DFT results

According to DFT-r2SCAN, amorphous-phase W36Si14N50 (no spin polarization, coordination shell cut off at Σr_cov + 0.45 Å) (remark: a learned potential made the glass) has a mean N-Si bond length of 1.75 Å, an average first-shell Si-Si distance of 2.46 Å, a mean N-W bond length of 2.11 Å, a mean Si-W bond length of 2.83 Å and an average first-shell W-W distance of 3.00 Å. At the DFT-r2SCAN level, amorphous-phase Ti42Si8N50 (no spin polarization, coordination shell cut off at Σr_cov + 0.45 Å) (remark: a learned potential made the glass) shows a mean N-Si bond length of 1.76 Å, an average first-shell Si-Si distance of 2.42 Å, a mean N-Ti bond length of 2.11 Å, a mean Si-Ti bond length of 2.84 Å and an average first-shell Ti-Ti distance of 3.08 Å.